Computed values

compound  case  functional  remark  isotropic 89Y hyperfine parameter at the most spin-polarized atom in charge state +1 [MHz]
an O vacancy near the interface of amorphous Y2O3 on amorphous SiO2  3.7 Å into the amorphous Y2O3 from interface 1, at a site bonded to 3 Y  DFT-HSE06  one site in one model; this method missed its lab check  -70.5